First-principles data

Compound & Symmetry & Method & Average volume per atom [Å³/atom] \\
\hline
cubic NF$_3$ & I-43m & r²SCAN+rVV10 & 14.2 \\